At the r²SCAN+rVV10 level, the reaction Na-O + H2 → Na-H + H-O of one molecule with one Na-O bond in Na2Si2O5 glass (at one 2.41 Å bond picked for a low transition state, with the attacked Na bonded to 4 O, and the leaving O to 1 Si and 4 Na at angles of 76°, 89°, 112° and 137° to the bond, at the transition state) (remark: a learned potential made the glass; other bonds change too) shows a Bader effective charge of the Na being attacked of 0.86 e, a Bader charge on the leaving O atom of -1.48 e, a Bader charge on the attacking H atom of the molecule of -0.74 e and a Bader effective charge of the H atom that undergoes transfer of 0.63 e.